formula, symmetry, case, experimental value, functional, remark, result
SrScIn, P4/nmm, -, -, rMS-RPBEl, -, "near-Fermi-level density of states (DOS, window half-width ≈ 0.2 eV) 0.503 states/eV per atom"
sodium rhodium sulfide NaRhS2, "P-3m1, no. 164", "(11-20) slab, 7.2 Å film", -, rSCAN, -, ionization potential (IP) 4.83 eV
iridium aluminum fluoride IrAlF6, "R-3, no. 148", "Ru at the Ir position (Ru_Ir), 1 in 4", -, r²SCAN, -, lattice parameter a 4.884 angstrom; unit cell dimension c 13.16 angstrom; mean distance between the dopant and its 6 nearest neighbours 2.001 angstrom; lattice volume change on a per-atom basis 0.283 %
SrMnSn, P4/nmm, "neutral Sr vacancy, 24-atom cell", -, r2SCAN+rVV10, doubtful, total magnetization of the cell 0.117 μ_B; largest atomic spin magnetic moment 4.341 μ_B
Mg-Co-Ga compound MgCo4Ga3, "R-3m, no. 166", "Ge at the Ga position (Ge_Ga) (8-fold site), 1 in 12", -, HSE06, -, substitution energy E_sub 0.13 eV
NbRhNi, Amm2, "(010) surface, 3.6 Å film", -, r²SCAN, -, WF 4.16 eV
lithium niobium oxide Li2NbO3, "C2/m, no. 12", "In at the Nb position (In_Nb), 1 in 6", -, DD-r2SCANH, -, computed widest DOS gap near the Fermi level EF 2.405 eV; computed HOMO-LUMO energy gap ΔEHL 2.366 eV
InAl4As3Sb2, Imm2, "(010) surface, 4.2 Å film", -, HSE06, -, average nearest-neighbor distance ⟨dNN⟩ 2.490 angstrom; separation of the film's two opposite outermost atomic planes 3.532 angstrom; shortest interatomic contact 2.384 angstrom
Ba-In-Bi compound Ba3In2Bi4, "C2/m, no. 12", "(0 1 0) slab, 7.4 Å film", -, HSE06, doubtful: this k-mesh is coarse for a metal, ionization potential (IP) 3.48 eV
IrIn2O6, Pnnm, "(100) surface, 10.0 Å film", -, PBEsol, -, E_surf 0.71 J/m²
cubic cadmium sulfide, "F-43m, no. 216", "Sc at the Cd position (Sc_Cd), 1 in 16", "undoped CdS (sphalerite, F-43m): band gap = 2.42 eV (298 K)", HSE06, -, computed widest DOS gap near the Fermi level EF 2.188 eV; computed HOMO-LUMO energy gap ΔEHL 0.000 eV
InAl2B2As5, Cm, "(010) surface, 5.6 Å film", -, BEEF-vdW, -, computed smallest valence-to-conduction band gap at the same k-point 0.253 eV
Hf3TiSe6Te2, P2/m, "neutral Te vacancy, 24-atom cell", -, rVV10, -, "near-Fermi-level density of states (DOS, window half-width ≈ 0.4 eV) 0.437 states/eV per atom"
orthorhombic indium tungstate, -, -, -, optB86b-vdW, -, computed Eg 4.50 eV
B2 NiAl, Pm-3m, "Ti substituting for Ni, 1 in 16", -, LAK, doubtful: it includes the strain energy of another functional's geometry, substitution energy E_sub 1.68 eV
gallium aluminum antimonide GaAlSb2, "Pmm2, no. 25", -, -, rVV10, -, computed widest DOS gap near the Fermi level EF 0.435 eV; computed HOMO-LUMO energy gap ΔEHL 0.435 eV